Computed values

compound	space group	system	theory	remark	valence band maximum below the vacuum level [eV]
cubic CaF6Ti(001)	Fm-3m	8.2 Å thick film	r²SCAN	-	10.01
beta-cristobalite-type GeO2	I-42d	(110) surface, 9.0 Å film	SCAN	-	8.47
K2NiO2	-	(110) slab, approximately 11 Å thick	HSE06	-	5.08
monoclinic In3ScSe6Y2(010)	C2/m	6.0 Å thick film	LDA	-	4.10
Pt2SSe3	-	neutral Pt antisite on the Se site (site 1 of 2) in a sheet, 24-atom simulation cell	MS2	doubtful	5.96
YCuS2	P212121	(001) surface, 18.5 Å film	r2SCAN+D3(BJ)-ATM	-	5.63
BC8 Si(110)	-	9.3 Å film with H-terminated surfaces	PBEsol	-	4.46
LaCoPdP2	P4/nmm	(110) surface, 4.1 Å film	HSE06	-	3.50
double perovskite O6SbSr2Y(010)	-	11.7 Å thick film	SG4	-	5.50
rhombohedral AlHRbSb(11-20)	R3m	4.4 Å thick film	PBEsol	-	3.73
SrAs	Immm	(100) surface, 13.7 Å film	r2SCAN+D3(BJ)	-	2.85
rhombohedral CCdN2(11-20)	R-3m	15.9 Å thick film	PBEsol	-	4.93